{"formula": "CePd₃Se₄", "sg": "Pm3̄n", "xc": "r2SCAN+rVV10", "V/N [Å³/atom]": 21.6}
{"formula": "Ca₇CuPd₈Te₈O₄₈", "sg": "P1̄", "xc": "r2SCANh", "computed electronic band gap [eV]": 1.96}
{"formula": "LaGaTe₂", "sg": "Pmc2₁", "case": "(120) slab", "xc": "r2SCAN+rVV10", "E_surf [J/m²]": 0.43}
{"formula": "Mg₂CdSeS₂", "sg": "Cmc2₁", "xc": "r2SCAN meta-GGA", "single-particle level of the hole polaron measured from the VBM [eV]": 1.40, "hole self-trapping energy [eV]": 0.32}